First-principles data

Ge substituting for Bi in Au2Bi (Fd-3m) (1 in 8) was studied in r2SCAN (remark: doubtful), where its average DOS within approximately ±0.4 eV of the Fermi level equals 0.222 states/eV per atom.

Within PBEsol, a neutral As vacancy in LiFeAs (P4/nmm) (24-atom cell) (remark: doubtful) is found to have an average DOS within approximately ±0.4 eV of the Fermi level of 0.559 states/eV per atom, a spin polarization ratio near the Fermi energy of -11.27 %, a total spin magnetic moment of the cell of 5.072 Bohr magnetons and a highest spin moment of any atom of 2.044 Bohr magnetons.

Within AM05, the neutral vacancy in palladium (Fm-3m) (27-atom cell) (remark: doubtful: the average over energy may be far from the value at the Fermi level itself, and can even change the other way) is found to have an average DOS within approximately ±0.4 eV of the Fermi level of 1.572 states/eV per atom.

A neutral Zr interstitial in C49 zirconium disilicide (30-atom cell) was studied in PBE, where its average DOS within approximately ±0.4 eV of the Fermi level equals 0.395 states/eV per atom.

Within PBE, a neutral Cu interstitial in Al2Cu (P-3m1) (27-atom cell) is found to have an average DOS within approximately ±0.4 eV of the Fermi level of 0.272 states/eV per atom.

Within WC, Al on the Si site (site 6 of 7) in GeMoSi7W3 (Pm) (14.3% Al) is found to have an average DOS within approximately ±0.4 eV of the Fermi level of 0.250 states/eV per atom.

A neutral Pd vacancy in full-Heusler GeLiPd2 (32-atom cell) was studied in LAK, where its average DOS within approximately ±0.4 eV of the Fermi level equals 0.375 states/eV per atom.

Within PBEsol, Mg5S4Te (R-3m) is found to have an average DOS within approximately ±0.4 eV of the Fermi level of 0.035 states/eV per atom.

B substituting for C (site 3 of 4) in Ge3C2 (Cm) (25% B) was studied in PBEsol, where its average DOS within approximately ±0.4 eV of the Fermi level equals 0.114 states/eV per atom.

Si on the As site in AsGa2N (R3m) (1 in 7) was studied in PBEsol, where its average DOS within approximately ±0.4 eV of the Fermi level equals 0.164 states/eV per atom.

Within PBE, Si on the Sb site in filled skutterudite Fe4LaSb12 (8.33% Si) (remark: doubtful) is found to have an average DOS within approximately ±0.4 eV of the Fermi level of 0.515 states/eV per atom and a spin polarization ratio near the Fermi energy of -53.83 %.

Cl on the S site (site 4 of 4) in Mo3ReS8 (Pmm2) (6.25% Cl) was studied in PBE+D3(BJ) (remark: doubtful: the average over energy may be far from the value at the Fermi level itself, and can even change the other way), where its average DOS within approximately ±0.4 eV of the Fermi level equals 0.355 states/eV per atom.